First-principles data

According to HSE06, NaCoPu₂N₄ (space group Cmcm) has a calculated minimum direct band gap of 0.27 eV.

According to r²SCAN, Sc₂NbZn (space group P4/mmm) has a ratio of absorption cross-section to particle volume for a small sphere suspended in water at wavelengths of 400 to 700 nm of 17 μm²/μm³ and a ratio of absorption cross-section to particle volume for a small sphere suspended in water at wavelengths of 700 to 1350 nm of 5.3 μm²/μm³.

At the r²SCAN level, Y₃Ag₂Au (space group P3̄m1) shows a single-crystal elastic constant C11 of 123 GPa, a single-crystal elastic constant C12 of 60.7 GPa, a single-crystal elastic constant C13 of 56.9 GPa, a single-crystal elastic constant C33 of 124 GPa, a single-crystal elastic constant C44 of 28.9 GPa and a single-crystal elastic constant C14 of 2.9 GPa.

According to r²SCAN, KMgInCl₆ (space group P3̄1c) has a r2SCAN band gap without spin-orbit coupling of 4.59 eV.